SeP2O6F2 in No. 147; SevenNet-l3i5+D3(BJ) (machine-learned potential); volume 13.4 Å³/atom
SrZn2Bi2 in No. 164; HSE12s (remark: without LO-TO splitting); highest zone-center phonon 146 cm-1
SrCa2Au3 in No. 123, lattice parameters set to SrCa2Zn3 values; r²SCAN; calculated band gap 0.00 eV
RbBiTe2 in No. 166; HSE06; calculated band gap 1.56 eV